Simulation summary

According to r2SCAN+rVV10, Hg2SrO2 (space group C2/m, monoclinic) has a volume per atom of 21 Å^3/atom.
According to r2SCAN meta-GGA, CdGe2O5 (space group P-1) has a volume per atom of 11 Å^3/atom.